{"compound": "amorphous InGaZnO4 (cooled at 3 K/ps)", "system": "Zn atom (bonded to 4 O; 3.54 Å from the defect) at interstitial H (charge +1; as a hydroxyl; nearest metals Ga at 2.3 Å, In at 2.5 Å, In at 2.8 Å, In at 3.1 Å and Zn at 3.2 Å)", "method": "HSE06 on r2SCAN geometries", "remark": "such values missed their lab check; a learned potential made the glass", "nuclear quadrupole coupling constant C_Q of ⁶⁷Zn [MHz]": -17.2}